Simulation summary

[PBEsol] SrScAgTe3 (Cmcm) (remark: without LO-TO splitting): highest optical phonon frequency at Γ = 210 cm-1
[MACE-MPA-0 (machine-learned potential)] MnPt5Sb (P4/mmm) (remark: without LO-TO splitting): highest optical phonon frequency at Γ = 203 cm-1
[PET-MAD-S 1.6 (machine-learned potential)] Sn3Cd2SeTe4 (R3m) (remark: without LO-TO splitting): highest optical phonon frequency at Γ = 134 cm-1
[PET-OMat-S (machine-learned potential)] PdCoIn4 (P4/mmm) (remark: without LO-TO splitting): highest optical phonon frequency at Γ = 178 cm-1
[PBEsol] IrCu11 (C2/m) (remark: without LO-TO splitting): highest optical phonon frequency at Γ = 261 cm-1
[PBEsol] ScPt6Ag (P4/mmm) (remark: without LO-TO splitting): highest optical phonon frequency at Γ = 253 cm-1
[PET-OMAD-S (machine-learned potential)] V8W (I4/mmm) (remark: without LO-TO splitting): highest optical phonon frequency at Γ = 241 cm-1
[PET-OMAD-S (machine-learned potential)] Sc2AsSb (R-3m) (remark: without LO-TO splitting): highest optical phonon frequency at Γ = 244 cm-1